Calculated properties

Crystal & Space group & Case & Method & Remark & Result \\
\hline
isolated neutral Cl–W atom pair & - & collision treated classically, repulsive wall only, lowest state found, as a function of relative translational energy & scalar-relativistic Hartree-Fock & not checked against measurements & transport cross section at 100 eV 4.28 Å²; transport cross section at 300 eV 2.60 Å²; transport cross section at 1000 eV 1.37 Å²; transport cross section at 3000 eV 0.705 Å² \\
abstraction reaction RhF$_6$ + SiH$_3$ → RhF$_5$ + SiH$_3$F in the gas phase & - & - & ωB97X-D3(BJ) & - & Hirshfeld atomic charge of rhodium in product 1 0.99 e; length of the new silicon–fluorine bond in the second reaction product 1.61 Å; Mayer bond index for the Si-F bond formed in the second product 1.06; Hirshfeld partial charge q(Si) in the second product 0.43 e \\
gas-phase reaction SiClF3 → SiF3 + Cl & - & - & a collision-limit estimate on ωB97M-V//PBE0-D3(BJ) with Lindemann falloff & not checked against measurements & common logarithm of an upper bound to k in s⁻¹ at 300 °C, N$_2$ bath gas at 100 Pa -28.8 \\
wurtzite AlN & P6$_3$mc, hexagonal & substitutional P impurity at the N site, energetically preferred configuration in each charge state & HSE06 & not checked against measurements & hydrostatic strain-induced shift in formation energy for charge state q = +2 at ΔV/V = -1.5%, with E$_F$ at the valence band maximum 274 meV; hydrostatic strain-induced shift in formation energy for charge state q = +2 at ΔV/V = +1.5%, with E$_F$ at the valence band maximum -270 meV; ΔE$_{form}$ (-2% biaxial strain, (001) plane, q = +2, E$_F$ at VBM) 399 meV; ΔE$_{form}$ (+2% biaxial strain, (001) plane, q = +2, E$_F$ at VBM) -383 meV; strain-induced shift in formation energy for the lowest-energy defect orientation, uniaxial stress along [100], -1% strain, q = +2, E$_F$ = E$_{VBM}$ 44 meV; strain-induced shift in formation energy for the lowest-energy defect orientation, uniaxial stress along [100], +1% strain, q = +2, E$_F$ = E$_{VBM}$ -96 meV \\
a-InGaZnO$_4$ at a low density of 5.53 g/cm³ & - & O atom (bonded to 2 In, 1 Ga and 1 Zn; 3.28 Å from the defect) at interstitial H (charge -1; as a hydroxyl; nearest metals Zn at 2.4 Å, Zn at 2.6 Å, In at 2.8 Å, Zn at 3.2 Å and In at 3.3 Å) & LAK on r2SCAN geometries & such values missed their lab check; a learned potential made the glass; metals trap two of the electrons, and in HSE06 such forms are almost never as stable as charge +1 & ¹⁷O QCC (C_Q) 3.48 MHz \\
an extra Ga atom in amorphous Si3N4 & - & mean over cells' lowest sites & DD-PBE0 on r2SCAN geometries & not checked against measurements; a learned potential made the glass; the guest binds to a flaw of the glass in some cells; charge or spin leaves the guest in some cells & (0/+) defect level above the top of the valence band 3.26 eV \\
clean IrO$_2$(110) slab & - & etch step HBr(g) → Br (on 1 Ir) + H (on 1 O) (HBr splitting its H-Br bond, starting over Ir and O), cell area 1.20 nm² & r2SCAN+rVV10 & - & ΔZPE of reaction (separated reactants → product) 0.20 eV \\
amorphous indium gallium zinc oxide with an atomic ratio of In:Ga:Zn = 1:3:2 & - & Ga atom (neighbours O at 1.80, 1.84, 1.85 and 1.88 Å; nearest metal In at 3.01 Å), quenched structure 5, no defects & r2SCAN ΔSCF & not checked against measurements; a learned potential made the glass & Ga 2p BE shift vs. mean Ga BE of the defect-free film 0.06 eV \\
amorphous Si3N4 with 4.3 NH2 and 4.3 NH per nm² & - & reaction [C2H3O2]* + Mo(C6H6)2 → [C2H3O2]Mo(C6H6)* + C6H6 at a full inhibitor layer of acetic acid (bound by AcOH + NH2* → C2H3O2* + NH3; 4.3 per nm²), less one molecule per cell,, 1.16 nm² cell & HSE06-D3(BJ)//r2SCAN+rVV10 & not checked against measurements; a structure isn't fully relaxed; from a constrained structure, not a true saddle; its edge-sharing tetrahedra may be unusually reactive; one patch of a glass that a learned potential made; the slab has a lower form; the true top may be higher & transition-state energy relative to the separated reactants -0.10 eV \\
an extra Ru atom in silicon-rich hydrogenated amorphous silicon nitride (SiN:H) with 13% H & - & charge +1, Fermi level at mid-gap, mean over cells' lowest sites & PBEsol on r2SCAN geometries & not checked against measurements; the glass is a bond-switching model & insertion energy relative to bulk Ru 1.34 eV; incorporation energy relative to an isolated Ru atom -6.43 eV \\
non-crystalline Al$_2$O$_3$ with 7.2 surface OH groups per square nanometer & - & reaction [C6H6N]* + WF6 → F* + [C6H6N]WF5 at a full inhibitor layer of aniline (bound by aniline + OH* → C6H6N* + H2O; 4.5 per nm²), less one molecule per cell,, supercell area of 1.11 nm² & optB88-vdW//r2SCAN+rVV10 & not checked against measurements; one patch of a glass that a learned potential made; the slab has a lower form & ΔE, separated reactants → separated products 0.01 eV \\
gas-phase reaction TiCl4 → TiCl3 + Cl & - & - & CCSD(T)//PBE0-D3(BJ) & - & heat of reaction, ΔH, at 298 K 374.2 kJ mol⁻¹ \\
gas-phase dissociative ionization e⁻ + MoCl3(NCMe) → MoCl2(NCMe) + Cl⁺ + 2 e⁻ & - & NCMe: acetonitrile & ωB97M-V//ωB97X-D3(BJ) & not checked against measurements & thermodynamic energy threshold E$_{thr}$ at 0 K 16.11 eV \\
gaseous Hf(OEt)4 & - & name: tetraethoxohafnium & ωB97M-V//ωB97X-D3(BJ) & not checked against measurements & vertical ionisation energy (VIE) 9.46 eV; AIE 8.82 eV \\
Pca21-phase Hf$_{0.5}$Zr$_{0.5}$O$_2$ doped with 6.25% Al and 3.12% Si (cation-site basis) and containing 1.56% compensating O vacancies (O-site basis) & - & σ = 0, Zr$_{15}$Hf$_{14}$Al$_2$SiO$_{63}$ SQS (one configuration), lowest path found for P reversal of 32 f.u., no constraint on the path & r2SCAN+rVV10 & not checked against measurements; the polar phase is strongly distorted & polarization switching barrier 19.5 meV per formula unit \\
a Si vacancy near the interface of SiO2 on Si(110) & - & 1.0 Å into the Si from interface 1, at a site bonded to 1 O + 3 Si & HSE06 & one site in one model; includes a wider rearrangement of the stack; this method missed its lab check & trap energy E$_T$ − E$_V$ for the 0/-1 transition, with respect to the a-SiO$_2$ valence band 4.65 eV; trap level (0/-1) below E$_C$ of a-SiO$_2$ 2.82 eV \\